Formula; Symmetry; System; Functional; Result
Be7C2N2; Fd-3m; -; HSE06; calculated smallest direct gap 2.31 eV
V3WRe5Al; I4/mmm; (112) surface; r2SCAN; surface energy per unit area 3.76 J m-2